Calculations on TaBr5 adsorbed on hydroxylated α-Al2O3(0001), with 15.3 bridging OH per nm² (coverage 0.73 per nm², intact) with r2SCAN+rVV10 (remark: at best metastable, as a reacted form is lower in r2SCAN+rVV10; a bond of the surface opens) yield a shortest bond from adsorbate Ta to surface O of 2.02 Å, a shortest donor-H-to-acceptor distance in O-H···Br hydrogen bonds from the surface of 2.23 Å and a largest change in bromine-tantalum bond length on adsorption of 0.139 Å.